bare Ru(0001), reaction RuCp2 → C10H9Ru* + H* (by C-H scission; RuCp2 = bis(cyclopentadienyl)ruthenium), 1.01 nm² cell, gas at 10 Pa by transition-state theory on rev-vdW-DF2//r2SCAN+rVV10 (remark: this method missed its lab check on sticking probabilities; a higher saddle may lie on the way; crowded by its periodic images; the adsorbed molecule has a nearly broken bond) => activation energy for reaction out of the adsorbed state from the Arrhenius equation at 250 °C 0.50 eV, log10(k/s⁻¹) from the adsorbed state at 250 °C 7.7
Si-terminated C49-TiSi2(021) (unit cell with a < c < b) with an adsorbed layer of N(CH3)2, 1.36 nm² cell by r2SCAN+rVV10//rev-vdW-DF2 (remark: not checked against measurements; the surface itself rearranges; may be far too high, as forms that rebuild the surface were set aside) => coverage-dependent average formation energy per adsorbate, θ = 6.6 nm⁻², relative to CH4, NH3 and H2 in the gas phase 2.03 eV, coverage-dependent average formation energy per adsorbate, θ = 7.4 nm⁻², relative to CH4, NH3 and H2 in the gas phase 2.40 eV
ZrO2 (Pca2₁) doped with Ce at 6.25% of the cation sublattice, (001) film at -1% biaxial strain, one quasi-random Zr30Ce2O64 cell by PBEsol (remark: not checked against measurements) => direction-averaged clamped-strain static permittivity 26.8, through-thickness static dielectric constant at fixed strain 29.2, mean optical dielectric constant 5.68, static k value along the long a-axis at fixed strain 22.9, strain-clamped static dielectric constant ε_bb 28.4, low-frequency dielectric constant along [001], the polar axis, at constant strain 29.2
gas-phase reaction HfCp2Cl2 + Si(NH2)3 → HfCp2Cl + SiCl(NH2)3, second reactant: a molecular model of a K centre, which is a threefold Si with an unpaired electron; surface modeled: silicon nitride by PW6B95-D3(BJ)//ωB97X-D3(BJ) (remark: not checked against measurements; strong spin-orbit coupling is left out) => molar reaction enthalpy Δ_rH at T = 298 K -39.1 kJ/mol
amorphous InGaO_x (In/Ga = 3/1), In atom (bonded to 6 O; 2.93 Å from the defect) at interstitial H (charge +1; as a hydroxyl; nearest metals In at 2.4 Å, Ga at 2.6 Å, In at 2.7 Å, In at 2.9 Å and Ga at 3.2 Å) by HSE06 on r2SCAN geometries (remark: such values missed their lab check, which had only other elements; a learned potential made the glass) => ¹¹⁵In quadrupole coupling C_Q (eQV_zz/h) 292 MHz
the aqueous cleavage of the Zr-N bond of ZrF3-NHZr(OH)3 (a cluster model of the oxidised surface of a nitride of Zr) by water, 3 further explicit waters, in pure water, hydrolysis by PBE0-D3(BJ)/SMD//B3LYP-D4 (remark: this method missed its lab check; the metal has fewer neighbors than in many solids, so may react far more easily than its film; the metal may hold too few waters; ωB97M-V's barriers on metals are below measured ones; forms with a further bridge, which can be much lower, were left out) => Gibbs free energy barrier at 25 °C (largest rise from the reactants or any preceding minimum) 62.0 kJ/mol, log₁₀(k_TST/s⁻¹) per bond (pure H₂O, 25 °C) 1.9
amorphous Al2O3 with 7.2×10¹⁴ OH/cm², reaction [C5HF6O2]* + MoCl5 → Cl* + [C5HF6O2]MoCl4 at a full inhibitor layer of hexafluoroacetylacetone (enol) (bound by Hhfac + OH* → C5HO2F6* + H2O; 2.7 per nm²), less one molecule per cell,, 1.11 nm² cell by optB88-vdW//r2SCAN+rVV10 (remark: not checked against measurements; from a constrained structure, not a true saddle; one patch of a glass that a learned potential made; the slab has a lower form; the true top may be higher) => transition-state energy relative to the separated reactants 0.43 eV, E_a from the adsorbed state 1.39 eV
PH3 adsorbate on a hydroxylated monoclinic HfO2(-111) surface with terminal and bridging OH coverages of 2.3 and 2.3 per nm², respectively, coverage 0.76 per nm², intact by r2SCAN+rVV10 (remark: not checked against measurements) => electronic adsorption energy ΔE_ads, exothermic negative -0.78 eV
Al(N(CH3)2)F* → Al(N(CH3)2)* + F* on the Al-terminated γ-TiAl(110) surface by r2SCAN+rVV10//rev-vdW-DF2 (remark: this method puts whole depositions too far uphill; the slab's lower magnetic state isn't used) => reaction energy relative to isolated adsorbed species, without coadsorbate interactions 0.89 eV
extra F atom at the dangling bond of a Si atom bound to three C atoms in the vicinity of the SiO2/4H-SiC(11-20) interface, 0.8 Å into the 4H-SiC from interface 1 by HSE06 (remark: one site in one model) => net spin moment of the cell at charge +1 1 μ_B, shortest bond distance from the F atom, to a neighbouring Si, charge state +1 1.582 angstrom, IAO partial charge on F (charge state +1) -0.51 e, largest Hirshfeld-projected spin on any one atom, an C atom, charge state +1 0.53 μ_B
gas-phase reaction MoH2Cp2 + Si(OH)(OSiH3)3 → MoH(OSi(OSiH3)3)Cp2 + H2, second reactant: a molecular model of a lone silanol; surface modeled: silica by r2SCAN-D4//ωB97X-D3(BJ) (remark: not checked against measurements) => H(TS) − H(separated reactants) at 298 K on the singlet (S = 0) surface 138.6 kJ/mol
Pca2₁ HfO2 with 18.8% Lu on cation sites, compensated by vacancies on 4.69% of O sites, stress-free, one quasi-random Hf26Lu6O61 cell by PBEsol (remark: not checked against measurements; the polar phase is strongly distorted; a more distorted form of the stress-free polar phase is lower) => mean optical dielectric constant 4.93
β-Ga2O3 (C2/m) with Cl on 1.11% of the O sites (6.3×10²⁰ cm⁻³), periodic array of neutral dopants, site beside 3 Ga (1 of them tetrahedral), at the undoped r2SCAN lattice, no spin-orbit coupling by LAK on r2SCAN geometries (remark: not checked against measurements) => Fermi velocity relative to that of the undoped band, corrected for supercell zone folding 1, Bloch character of the unfolded band at the Fermi energy 99 %, relative Cl weight in the band's Fermi-surface states 0.6 %, band weight on replaced host atom (undoped, at FS) 0.5 %
amorphous indium gallium zinc oxide with an atomic ratio of In:Ga:Zn = 1:1:2, H on metal at an O vacancy holding two H (charge +2) by HSE06 on r2SCAN geometries (remark: such values missed their lab check, which had only other elements; a learned potential made the glass; some sites include a lasting rearrangement of the glass) => arithmetic mean of the ²H C_Q magnitudes at 5 sites 0.049 MHz, smallest ²H NMR quadrupolar coupling magnitude C_Q in a set of 5 sites 0.034 MHz, largest absolute ²H quadrupole coupling constant C_Q among 5 sites 0.066 MHz, 1σ spread in the magnitude of C_Q(²H) across 5 sites 0.012 MHz
net deposition reaction WBr5 (g) + 9⁄4 Si2H6 (g) -> WSi2 (s) + 5⁄2 SiBr2 (g) + 27⁄4 H2 (g) by r2SCAN+rVV10//rev-vdW-DF2 (remark: this method missed its lab check, putting depositions too far uphill) => reaction energy (electronic) -0.49 eV, Δ_rG at 200 °C, p_i = 1 bar for every gas -4.13 eV, Δ_rG at 300 °C, p_i = 1 bar for every gas -4.81 eV, Δ_rG at 400 °C, p_i = 1 bar for every gas -5.49 eV
bare tungsten(110), full inhibitor layer of CF3COOH (bound by CF3COOH → C2OF3* + O* + ½ H2), 1.48 nm² cell, 3.4 molecules per nm² by r2SCAN+rVV10 (remark: the first product reacted further) => vacuum level relative to the Fermi level, E_vac − E_F 5.98 eV
wurtzite Ga0.75Sc0.25N with O on 12.5% of the anion sites and compensating vacancies on 4.17% of the cation sites, stress-free, one quasi-random Ga34Sc12N42O6 cell by HSE06 on r2SCAN+rVV10 geometries (remark: this method missed its lab check) => theoretical VBM–CBM gap (counting any defect levels) 3.32 eV
amorphous InZnO_x (In/Zn = 1/5), Zn atom (bonded to 4 O; 3.90 Å from the defect) at an O vacancy holding one H (charge +1; as H on metal; the missing O was bonded to 1 In and 3 Zn; nearest metals Zn at 1.9 Å, Zn at 2.0 Å, In at 2.4 Å, Zn at 2.8 Å and Zn at 3.1 Å) by LAK on r2SCAN geometries (remark: such values missed their lab check; a learned potential made the glass; the sign means little, as η is near 1) => ⁶⁷Zn quadrupole coupling C_Q (eQV_zz/h) 16.0 MHz
perovskite SrTiO3 with 1 Sr vacancy and 1 O vacancy in 8 formula units, lowest arrangement found, stress-free by LDA (remark: not checked against measurements) => energy relative to 0.875 perovskite SrTiO3 + 0.125 rutile TiO2 304.2 meV per formula unit
the aqueous cleavage of the Ge-Sn bond of GeH3-SnH3 (a cluster model of GeSn) by water, 3 further explicit waters, in pure water, direct path with no adduct by ωB97M-V/SMD//B3LYP-D4 (remark: this method missed its lab check) => G_rel of the reactant complex (RC) at 25 °C, with the infinitely separated reactants set to zero 20.8 kJ/mol, ΔG(separated reactants → intermediate) at 25 °C, with the bond cleaved and a new substituent on the central atom 132.7 kJ/mol, ΔG(separated reactants → TS2) at 25 °C (H transfer) 140.6 kJ/mol, relative free energy of the product complex (PC) at 25 °C, with the sum of the isolated reactants set to zero 47.8 kJ/mol
diamond cubic Si [Fd-3m], Mn on Si's site, charge 0, spin 3/2, about C3v symmetry, nucleus: Si with 4 Si at 2.33 to 2.36 Å, 3.96 Å from the atom with the most spin, mean of 3 alike by PBEsol on HSE06 geometries (remark: may be spin-contaminated; the isotropic part lacks core polarization) => isotropic hyperfine constant a(²⁹Si) -8.49 MHz, ²⁹Si anisotropic hyperfine parameter b (with A∥ = a + 2b) -1.09 MHz
GeSi3 [P-4m2], P_Si, an ordered alloy, on the 1c site with 4 Si neighbours at a mean 2.36 Å by r2SCAN with HSE06 band edges + a hydrogenic model with r2SCAN's band mass (remark: this method missed its lab check) => (+/0) thermodynamic transition level above the valence band edge 0.90 eV, (+/0) thermodynamic transition level below the conduction band edge 0.03 eV
amorphous TiO2, reaction Ti-O + H2 → Ti-H + H-O of one molecule with one Ti-O bond, at one 2.22 Å bond picked as typical, with the attacked Ti bonded to 6 O, and the leaving O to 4 Ti at angles of 101°, 109° and 141° to the bond by r2SCAN+rVV10 (remark: barely checked against measurements; a learned potential made the glass; other bonds change too; probably about 0.2 eV too low, to judge by coupled cluster on molecules; the search is unsure in glasses with a metal; reducing the cations instead may be far more favourable) => reaction barrier measured from the molecule's most stable state beside the bond 1.81 eV
alpha-quartz SiO2 [P3221], F on O's site next to F on O's site, charge +1, spin 1/2, about C1 symmetry, nucleus: F with 2 Si at 1.68 to 1.86 Å, part of the defect, 4.56 Å from the atom with the most spin by PBEsol on HSE06 geometries (remark: this charge is never the stable one) => site spin magnetisation (Voronoi-cell integration) 0.001 electrons
the gas-phase ion-pair formation e⁻ + Fe(CO)(NO) → Fe(CO)⁺ + NO⁻ + e⁻ by r2SCAN-D4//ωB97X-D3(BJ) (remark: not checked against measurements) => 0 K thermochemical threshold energy 9.55 eV
CH* on Al/Sc-terminated Al3Sc(111), 1.16 nm² cell by r2SCAN+rVV10//rev-vdW-DF2 (remark: not checked against measurements; may be too high, as it was run without spin) => average formation energy per adsorbed species at 0.9 per square nanometre, relative to CH4 and H2 in the gas phase 1.43 eV, average formation energy per adsorbed species at 3.4 per square nanometre, relative to CH4 and H2 in the gas phase 1.19 eV
gaseous RhH, name: rhodium monohydride by ωB97M-V//ωB97X-D3(BJ) => Rh 5s contribution to the hole orbital after ionisation without geometry relaxation 44 %, Rh 4d contribution to the hole orbital after ionisation without geometry relaxation 32 %, H 1s contribution to the hole orbital after ionisation without geometry relaxation 21 %, root-mean-square orbital radius r_rms of the electron removed by vertical ionization 1.6 angstrom
gas-phase DI channel e⁻ + CHF2OCH3 → 2e⁻ + CH3OCHF⁺ + F, parent molecule: difluoromethyl methyl ether by r2SCAN-D4//ωB97X-D3(BJ) => 0 K thermochemical threshold energy 12.13 eV
Σ9 (221)[1-10] symmetric tilt grain boundary in bcc Nb by r²SCAN => largest interstitial void radius, measured to the nearest nucleus 2.09 angstrom
gaseous GeMe(OMe)3⁺, doublet, cation of: trimethoxy(methyl)germane by ωB97X-D3(BJ) => ZPVE 4.388 eV
layered hexagonal Ga0.75Sc0.25N alloyed with Al (50% of the cation sublattice), flat layers imposed, stress-free, one quasi-random Al24Sc12Ga12N48 cell by r2SCAN+rVV10 => average effective coordination number of N 4.4, mean bond length around N 2.005 angstrom
4H-SiC(0001), with one H on each top Si atom, after adsorbing 12.2 O per nm², 0.98 nm² cell by rev-vdW-DF2//r2SCAN+rVV10 (remark: a rebuilt layer, which a real surface needn't reach; on the hexagonally stacked one of this polytype's two terraces; r2SCAN+rVV10 missed its lab check on level shifts) => vacuum potential energy step change from the unmodified surface, relative to the deep-slab potential -2.18 eV